orthorhombic PdAg<sub>2</sub>Y<sub>3</sub>Si<sub>2</sub>Ge (Amm2, orthorhombic)
functional: r2SCAN
density of states within about 0.4 eV of the Fermi level: 0.362 states/eV per atom
energy of mixing from Y3Ag3Si2Ge and Y3Pd3Si2Ge in the P-62m structure: 2.945 meV/atom

cubic La-Sn compound La<sub>4</sub>Sn<sub>3</sub> (I-43d, cubic)
functional: optB88-vdW
density of states within about 0.4 eV of the Fermi level: 0.687 states/eV per atom

WMoSi3C5 (R3m)
functional: r2SCAN+SOC
remark: doubtful: the average over energy may be far from the value at the Fermi level itself, and can even change the other way
density of states within about 0.4 eV of the Fermi level: 0.344 states/eV per atom

Pt2Pd7 (P-31m)
functional: HSE06
density of states within about 0.4 eV of the Fermi level: 1.257 states/eV per atom

orthorhombic lanthanum zirconium silicide LaZr<sub>7</sub>Si<sub>4</sub> (Imma, orthorhombic), dopants far apart
functional: r2SCAN
density of states within about 0.4 eV of the Fermi level: 0.693 states/eV per atom
interaction energy of the pair (negative for attraction): -0.137 eV

K2NbSnO6 (Fm-3m), neutral Nb vacancy, 40-atom cell
functional: r2SCAN+rVV10
density of states within about 0.4 eV of the Fermi level: 0.818 states/eV per atom

tetragonal Ni-Au-Zn compound NiAuZn<sub>6</sub> (P4/mmm, tetragonal), neutral interstitial O atom (O<sub>i</sub>), cell size N<sub>atoms</sub> = 32
functional: PBEsol
density of states within about 0.4 eV of the Fermi level: 0.292 states/eV per atom

Ti2Ru3RhAl2 (Pmm2), W substituting for Ru (next to 2 Al, 2 Rh, 4 Ru and 6 Ti), 1 in 12
functional: PBEsol
density of states within about 0.4 eV of the Fermi level: 0.514 states/eV per atom

La5Ag2Zn (I4/mcm), neutral La-on-Ag antisite, 32-atom cell
functional: r2SCAN+SOC
density of states within about 0.4 eV of the Fermi level: 1.067 states/eV per atom

rhombohedral Ti-Ta-Co compound Ti<sub>3</sub>TaCo<sub>8</sub> (R3m, rhombohedral), neutral Co vacancy (V<sub>Co</sub>) (site 2 of 4), cell size N<sub>atoms</sub> = 36
functional: PBEsol
density of states within about 0.4 eV of the Fermi level: 1.352 states/eV per atom
net spin moment of the cell: 0.000 μB
largest spin moment on one atom: 0.000 μB

cubic Cu<sub>3</sub>Ba<sub>4</sub>O<sub>6</sub>Se (Im-3m, cubic), neutral Cu vacancy (V<sub>Cu</sub>), cell size N<sub>atoms</sub> = 28
functional: r2SCAN+rVV10
remark: doubtful: the average over energy may be far from the value at the Fermi level itself, and can even change the other way
density of states within about 0.4 eV of the Fermi level: 0.298 states/eV per atom

Y4C5 (Pbam)
functional: r2SCAN
density of states within about 0.4 eV of the Fermi level: 0.347 states/eV per atom